The (100) surface of orthorhombic Mg5Zn2O7 (Cmc2_1) was studied in r²SCAN, where its surface formation energy equals 1.39 J/m^2.
The (011) surface of orthorhombic CaAcCu4 (Immm) was studied in r²SCAN, where its surface formation energy equals 0.87 J/m^2.
Within r²SCAN, the (110) surface of L12 MgAg3 is found to have a surface formation energy of 1.09 J/m^2.
Within r²SCAN, the (010) surface of GaAlO3 (Pna21) is found to have a surface formation energy of 1.75 J/m^2.
Within r²SCAN, the (201) surface of VRh4Cu3 (C2/m) is found to have a surface formation energy of 2.08 J/m^2.
Within r²SCAN, the (10-10) surface of hexagonal Mg3Pt5B (P-62m) is found to have a surface formation energy of 1.56 J/m^2.
The (110) surface of triclinic Mg2TlSn2As5 (P1) was studied in r2SCAN+rVV10, where its surface formation energy equals 0.76 J/m^2.
Within GGA-PBEsol, the (0001) surface of hexagonal K2Nb3Se6 (P6_3/mcm) is found to have a surface formation energy of 0.31 J/m^2.
Within r²SCAN, the (100) surface of tetragonal Y2ScS4 (I4/mmm) is found to have a surface formation energy of 0.48 J/m^2.
Within r²SCAN, the (10-2) surface of monoclinic RbSr3Cu11FeO16 (Cm) (remark: may be polar) is found to have a surface formation energy of 0.63 J/m^2.
Within r²SCAN, the (110) surface of tetragonal Cd2OS (I-42d) is found to have a surface formation energy of 0.62 J/m^2.
Within r²SCAN, the (201) surface of triclinic Mg16Sn8Ge8AsN31 (P1) (remark: may be polar) is found to have a surface formation energy of 1.69 J/m^2.
Within r2SCAN+U, the (0001) surface of rhombohedral Ni3TeO6 (R3) is found to have a surface formation energy of 0.99 J/m^2.
Within r2SCAN+rVV10, the (210) surface of cubic Pb7SnTe8 (Fm-3m) is found to have a surface formation energy of 0.41 J/m^2.
Within r²SCAN, the (10-1) surface of monoclinic Al2O3 (C2/c) is found to have a surface formation energy of 1.59 J/m^2. In experiments on Al2O3 (phase not stated), the mean surface energy is 0.905 J/m² (face).
Within r²SCAN, the (100) surface of TbCuSeS (P21/c) is found to have a surface formation energy of 0.80 J/m^2.